DFT results

According to AM05, MgCo2B2 (100) in I4/mmm (3.4 Å slab) (remark: doubtful: it includes the strain energy of another functional's geometry) has a surface energy of 2.82 J/m². At the r2SCAN+rVV10 level, a sheet of V2CdCl6 in C2/m (1 layer) (remark: not the ground state) shows a mean electron effective mass of 0.78 electron masses. At the rVV10 level, a 2D slab of manganese(II) fluorosulfate in P-3 (1-layer) shows an electron affinity of 3.77 eV. According to LDA, In substituting for Ga (next to 4 Sb) in Ga4Al2AsSb5 in P1 (1 in 12) has a theoretical widest gap near the Fermi level of 0.439 eV and a theoretical gap between filled and empty levels of 0.439 eV.